Computed values

With r2SCAN+rVV10, we obtain for a wurtzite ZnO(0001) film sandwiched between O-terminated RuO$_{2}$(101) electrodes under short-circuit conditions (8 cation planes thick, rutile RuO2 strained to fit the film, abrupt single-domain model, at the interface that the polarization points toward) (remark: not checked against measurements) an areal density of contacts between zinc in the film and oxygen in the electrode of 11.1 per nm², a smallest interatomic separation between film-side Zn and electrode-side O of 1.95 Å, an interatomic distance averaged over Zn(film)···O(electrode) contacts of 2.06 Å, an areal density of contacts between zinc in the film and ruthenium in the electrode of 11.1 per nm², a smallest interatomic separation between film-side Zn and electrode-side Ru of 2.78 Å and an interatomic distance averaged over Zn(film)···Ru(electrode) contacts of 3.01 Å.